Compound  Functional  Remark  Result
junction between In0.5625Al0.1875Ga0.25As and In0.4375Ga0.5625As0.4375Sb0.5625 on InAs(110)  HSE06 with spin–orbit coupling  -  electron barrier from the first layer into the second 0.331 eV; hole barrier from the first layer into the second -0.399 eV; calculated first layer's gap 0.375 eV; calculated second layer's gap 0.308 eV
film of cubic SrO(100) on ferroelectric orthorhombic HfO2(100)  r²SCAN+rVV10  -  work of separation 1.42 J/m²; shortest distance across 2.14 Å; interface dipole -3.17 eV
P63mc InN(11-20) on Fm-3m KCl(110)  r²SCAN+rVV10  -  work of separation 0.575 J/m²; shortest distance across 2.67 Å; interface dipole 1.42 eV
amorphous Al2O3 with a NbTi overlayer  r²SCAN  a learned potential made the glass  work function of the parted electrode 3.71 eV; unrelaxed work of separation 3.47 J/m²
film of tetragonal LaOF(100) on tetragonal CuGaSe2(110)  r²SCAN+rVV10  -  work of separation 1.21 J/m²; shortest distance across 1.87 Å; interface dipole -2.77 eV
2D heterostructure BiOBr/GeBi2Te4  r²SCAN+rVV10 with HSE06 band edges  -  electron barrier from the lower sheet into the upper -0.155 eV
Cu(110)–single-layer ZrS2 interface  r²SCAN+rVV10 with HSE06 band edges  this method failed a lab check: a barrier's change between two contacts, against spectra  electron barrier 0.334 eV; hole barrier 1.65 eV
amorphous SiO2 with an IrW overlayer  r²SCAN  a learned potential made the glass  effective work function 4.35 eV; work function of the parted electrode 4.68 eV; unrelaxed work of separation 1.06 J/m²
film of hexagonal K3P(10-10) on orthorhombic AlInN2(010) [wurtzite (10-10)]  r²SCAN+rVV10  -  work of separation 1.09 J/m²; shortest distance across 2.54 Å; interface dipole -2.78 eV
face-centered cubic Ag(100)/orthorhombic LaOS(201) contact  r²SCAN+rVV10 with HSE06 band edges  this method failed a lab check: a barrier's change between two metals on one substrate  electron barrier 1.26 eV; hole barrier 1.26 eV
film of cubic GeTe(110) on cubic BAs(110)  r²SCAN+rVV10  -  work of separation 1.23 J/m²; shortest distance across 2.14 Å; interface dipole -0.686 eV
film of CsCl-type YbPd(110) on tetragonal HgCdTe2(100) [zincblende (110)]  r²SCAN+rVV10  this method failed a lab check: work of separation  work of separation 1.65 J/m²